r²SCAN+rVV10 gives XeF2 adsorbed on hydroxylated monoclinic HfO2(001), with 7.6 bridging OH per nm² (coverage 0.95 per nm², intact) (remark: at best metastable, as a reacted form is lower in r2SCAN+rVV10) a minimum F-Hf distance between adsorbate F and surface Hf of 2.35 Å and a maximum change in Xe–F bond length upon adsorption of 0.089 Å.